rVV10 run on C10H4F2O2Se (space group #62) finished: theoretical energy gap = 2.85 eV
r2SCAN run on ordered In0.25Al0.75As0.5P0.5 (space group #156), under uniaxial strain of -1.5% in the [11-20] direction finished: hole conductivity effective mass (directional harmonic mean) = 0.352 m0, E_strain = 1.917 meV per atom, uniaxial stress (tension positive) = -1.784 GPa